r²SCAN ΔSCF run on orthorhombic Hf0.5Zr0.5O2 between TiN(111) electrodes, Ti atom (bonded to 2 O at 2.01 to 2.12 Å, 3 N at 2.07 to 2.16 Å and 1 Al at 2.88 Å; bonded to the added Al; in the electrode's outer plane that the polarization points towards) at Al on Zr's site (2.8 Å into the orthorhombic Hf0.5Zr0.5O2 from the electrode's outer plane that the polarization points towards) in a stack (remark: atoms' shifts narrowly missed their lab check; one small model of the interface; the stack's own moments are left out) finished: Ti 2p binding energy shift with respect to the same atom without the defect = 0.18 eV